Calculated properties

Q: What does PBEsol give for CdZn5SeTe5 (P3m1) (+2.4% biaxial strain in the (11-20) plane)?
A: The energy difference ΔE with respect to the unstrained lattice is 9.016 meV atom⁻¹ and the direction-averaged in-plane stress σ<sub>ip</sub> (positive for tension) is 2.131 GPa.